Calculated properties

the gas-phase dissociative ionization e⁻ + RuCl(CO)4 → Ru(CO)4 + Cl⁺ + 2 e⁻
functional: PBE0-D3(BJ)//ωB97X-D3(BJ)
remark: not checked against measurements
thermochemical threshold energy at 0 K: 15.81 eV

the reaction Al(CH3CH(CH2)CH3)F* → AlF* + CH3CH(CH2)CH3* on Al-terminated RuAl(100)
functional: harmonic transition-state theory on r2SCAN+rVV10//rev-vdW-DF2
remark: the same calculation in rev-vdW-DF2 missed its lab check on barriers
log10 of the forward rate constant in s⁻¹ (200 °C): 2.1
log10 of the forward rate constant in s⁻¹ (300 °C): 4.0
log10 of the forward rate constant in s⁻¹ (400 °C): 5.3
log10 of the backward rate constant in s⁻¹ (300 °C, per site at unit coverages): 9.2

SiO2 on Si0.75Ge0.25(001) biaxially strained to the Si lattice constant, O atom (bonded to 2 Si at 1.61 to 1.68 Å with an angle of 150°; 2.5 Å from the defect's centre; 0.1 Å into the Si0.75Ge0.25 from the interface) at interstitial H (charge +1; 1.0 Å into the Si0.75Ge0.25 from the interface) in a stack
functional: r2SCAN ΔSCF on HSE06 geometries
remark: atoms' shifts narrowly missed their lab check; one small model of the interface; the alloy is an ordered stand-in
core-level O 1s binding-energy shift (relative to the same atom without the defect): 0.91 eV

InGaZnO4 in the amorphous phase, In atom (bonded to 6 O; 2.68 Å from the defect) at interstitial H (charge -1; as a hydroxyl; nearest metals Zn at 2.2 Å, Zn at 2.3 Å, Ga at 2.4 Å, In at 2.7 Å and In at 3.0 Å)
functional: r2SCAN meta-GGA
remark: not checked against measurements; a learned potential made the glass; it may ionize in a larger cell; metals trap two of the electrons, and in HSE06 such forms are almost never as stable as charge +1; includes a lasting rearrangement of the glass; without the cell's charged background, about 0.2 eV higher per unit of positive charge; with the core hole its sign may differ
initial-state In 1s binding-energy shift (relative to its element's mean in the defect-free film): 0.18 eV
initial-state In 1s binding-energy shift (relative to the same atom without the defect): -0.17 eV

Ru at the Σ13 (431)[-111] symmetric tilt grain boundary in fcc Cu, solute replacing Cu at 1.6 Å from the GB plane, coverage of 1 atom per 0.98 nm²
functional: r2SCAN meta-GGA
remark: this method missed its lab check
segregation energy from a substitutional site in bulk Cu (negative if bound): 0.02 eV

the reaction CH3C(CH2)NCCH2* → CH3C(CH2)N* + CH2C* on Si-terminated NiSi2(111)
functional: optB88-vdW//rev-vdW-DF2
remark: not checked against measurements
reaction energy (each species adsorbed separately): 0.19 eV

lanthanum aluminum germanide (I41md), r²SCAN geometry
functional: r2SCAN + Boltzmann transport with a constant mean free path
remark: this method missed its lab check; the bands' parts of the mean Hall coefficient nearly cancel, so unequal scattering could change even its sign
ordinary weak-field Hall coefficient at 295 K (negative if electron-like) (field along a): -18.5 ×10⁻¹⁰ m³/C
ordinary weak-field Hall coefficient at 295 K (negative if electron-like) (field along c): 38.7 ×10⁻¹⁰ m³/C
ordinary weak-field Hall coefficient at 295 K (negative if electron-like) (averaged over directions): 0.536 ×10⁻¹⁰ m³/C

pseudomorphically strained V thin film on an adsorbate-free cubic TaN(100) substrate
functional: r2SCAN+rVV10
remark: this method missed its lab check on wetting; depends on the slab's thickness, as the crystal is unstable; includes a change of the substrate itself; a soft, vacancy-free slab, unlike the real crystal; the slab's layers can slide, which moves energies by 0.2 eV
energy per atom to add monolayer 1 from the unstrained bulk metal (negative if it wets): 0.19 eV
energy per atom to add monolayer 2 from the unstrained bulk metal: -0.38 eV
change in surface energy from the first monolayer, against the bulk metal: 0.31 J/m²
binding energy per atom of the first monolayer against free atoms (positive if bound): 4.72 eV

sinoite (disilicon dinitride oxide), vacancy on the Si sublattice, net magnetization 1 μB (q = -3), 0 μB (q = -4)
functional: HISS
remark: an unsure charge correction; this method missed its lab check
transition level above valence band (-3/-4): 5.03 eV
transition level below conduction band (-3/-4): 2.40 eV

gas-phase dissociation AlBr3(py)⁻ → AlBr2(py)⁻ (as loosely held pieces) + Br, py: pyridine
functional: ωB97M-V//ωB97X-D3(BJ)
remark: not checked against measurements; a ground state's spin is unsure
dissociation energy at 0 K: 4.37 eV

cyclo[CH2CH2CH2CH2CH] adsorbed on Si-terminated C54-TiSi2(111)
functional: optB88-vdW//rev-vdW-DF2
remark: the same calculation in rev-vdW-DF2 missed its lab check
formation energy (against CH4(g) and H2(g)): 3.38 eV

InGaZnO4 (R3m) with Ta on 6.25% of the Ga sites (7.7×10²⁰ cm⁻³), crystal with Ga and Zn in separate layers, periodic array of neutral dopants, at the undoped r2SCAN lattice, no spin-orbit coupling
functional: TASK on r2SCAN geometries
remark: not checked against measurements
Fermi level above the conduction band edge (undoped host with as many electrons in jellium): 1.341 eV

adsorbate-free Si(100) with dimers buckled in a p(2×2) pattern relative to a-HfO2 (OH coverage 6.7 nm⁻²), initial uptake of methylsilane with no inhibitor, under 10 Pa of precursor
functional: transition-state theory on optB88-vdW//r2SCAN+rVV10 (no better than guessing on published processes)
remark: r2SCAN+rVV10 missed its lab check on sticking probabilities; first steps on ideal surfaces, not a film's selectivity; one patch of a glass that a learned potential made; this approach missed its lab check on selectivity; uptake on bare Si may be too low
log10 of the uptake rate on bare Si over that on HfO2 (400 °C): 3.0
log10 of the uptake rate on bare Si over that on HfO2 (500 °C): 2.6

sapphire (aluminium oxide), C-on-Al substitution, charge +2, spin 1/2, about C1 symmetry, nucleus: Al with 6 O at 1.85 to 1.97 Å, 3.36 Å from the atom with the most spin
functional: PBEsol on HSE06 geometries
remark: the isotropic part lacks core polarization
isotropic ²⁷Al hyperfine coupling a: -5.56 MHz
axial ²⁷Al hyperfine coupling b (A∥ = a + 2b): 0.51 MHz

quartz (silicon dioxide) (P3221), H interstitial paired with an As-on-Si substitution, net spin moment: 1 μB for charge -1, 0 μB for charge -2, metastable defect configuration for charge -2
functional: r2SCAN meta-GGA
remark: it has rearranged away from the named sites; one charge is never the lowest (negative U); the pair isn't bound at some charges; one charge would lose its carrier to a band; this method missed its lab check
transition level above valence band (-1/-2): 6.64 eV
transition level below conduction band (-1/-2): -0.04 eV

gas-phase reaction GaH2(NMe2) → GaH + HNMe2
functional: ωB97M-V//PBE0-D3(BJ)
remark: not checked against measurements
reaction enthalpy at 298 K: 110.3 kJ/mol
Gibbs energy of reaction at 298 K and 1 bar: 66 kJ/mol
Gibbs energy of reaction at 500 K and 1 bar: 37 kJ/mol
Gibbs energy of reaction at 700 K and 1 bar: 9 kJ/mol